one excess Rb atom in hydrogenated a-SiCN at 39 at.% H, q = +1, mean over supercells
functional: DFT-r2SCAN
remark: the glass is a bond-switching model
Rb Bader charge, initial configuration of migration: 0.89 e
net magnetic moment (spin) before the hop: 0 μ_B
distance from Rb to its nearest atom at the start of migration: 2.71 angstrom
elastic strain energy of the glass network at the start of migration: 0.19 eV